First-principles data

lanthanum tungsten nitride (R3m)
functional: r2SCAN with spin–orbit coupling
valence spin splitting: 0.00 meV
conduction spin splitting: 230 meV

K2Sb(SO4)F3 (P212121)
functional: r2SCAN with spin–orbit coupling
valence spin splitting: 0.00 meV
conduction spin splitting: 10 meV

magnesium metagermanate (Pmma)
functional: r2SCAN with spin–orbit coupling
valence spin splitting: 0.00 meV
valence spin splitting coefficient α: 0.00 eV Å
conduction spin splitting: 0.00 meV
conduction spin splitting coefficient α: 0.00 eV Å

monticellite (calcium magnesium orthosilicate)
functional: r2SCAN with spin–orbit coupling
valence spin splitting: 0.00 meV
valence spin splitting coefficient α: 0.00 eV Å
conduction spin splitting: 0.00 meV
conduction spin splitting coefficient α: 0.00 eV Å

NaAtO3 (Pnma)
functional: r2SCAN with spin–orbit coupling
valence spin splitting: 0.00 meV
valence spin splitting coefficient α: 0.00 eV Å
conduction spin splitting: 0.00 meV
conduction spin splitting coefficient α: 0.00 eV Å

Au1 Ba1 La1 Te3 (P2₁/m)
functional: r2SCAN with spin–orbit coupling
valence spin splitting: 0.00 meV
valence spin splitting coefficient α: 0.00 eV Å
conduction spin splitting: 0.00 meV
conduction spin splitting coefficient α: 0.00 eV Å

As2 Na8 S1 (C2/m)
functional: r2SCAN with spin–orbit coupling
valence spin splitting: 0.00 meV
valence spin splitting coefficient α: 0.00 eV Å
conduction spin splitting: 0.00 meV
conduction spin splitting coefficient α: 0.00 eV Å

AgTiF5 (C2/c)
functional: r2SCAN with spin–orbit coupling
valence spin splitting: 0.00 meV
valence spin splitting coefficient α: 0.00 eV Å
conduction spin splitting: 0.00 meV
conduction spin splitting coefficient α: 0.00 eV Å

At1 Fr1 O6 Pt1 (P312)
functional: r2SCAN with spin–orbit coupling
valence spin splitting: 130 meV
conduction spin splitting: 260 meV

La2 O5 Se2 Zr2 (I4/mmm)
functional: r2SCAN with spin–orbit coupling
valence spin splitting: 0.00 meV
valence spin splitting coefficient α: 0.00 eV Å
conduction spin splitting: 0.00 meV
conduction spin splitting coefficient α: 0.00 eV Å

Br2 Cd1 O2 Sn2 (C2/m)
functional: r2SCAN with spin–orbit coupling
valence spin splitting: 0.00 meV
valence spin splitting coefficient α: 0.00 eV Å
conduction spin splitting: 0.00 meV
conduction spin splitting coefficient α: 0.00 eV Å

C₇H₂BrF₄NO (P-1)
functional: r2SCAN with spin–orbit coupling
valence spin splitting: 0.00 meV
valence spin splitting coefficient α: 0.00 eV Å
conduction spin splitting: 0.00 meV
conduction spin splitting coefficient α: 0.00 eV Å

Cl6 Na1 Rb3 Tl2 (C2/m)
functional: r2SCAN with spin–orbit coupling
valence spin splitting: 0.00 meV
valence spin splitting coefficient α: 0.00 eV Å
conduction spin splitting: 0.00 meV
conduction spin splitting coefficient α: 0.00 eV Å

Se4 Ti1 Tl4 (P2₁/c)
functional: r2SCAN with spin–orbit coupling
valence spin splitting: 0.00 meV
valence spin splitting coefficient α: 0.00 eV Å
conduction spin splitting: 0.00 meV
conduction spin splitting coefficient α: 0.00 eV Å

hilgardite-type Ca₂B₅O₉Br
functional: r2SCAN with spin–orbit coupling
valence spin splitting: 0.00 meV
conduction spin splitting: 0.00 meV

Ga2 H2 O9 S1 Te1 (P2₁/m)
functional: r2SCAN with spin–orbit coupling
valence spin splitting: 0.00 meV
valence spin splitting coefficient α: 0.00 eV Å
conduction spin splitting: 0.00 meV
conduction spin splitting coefficient α: 0.00 eV Å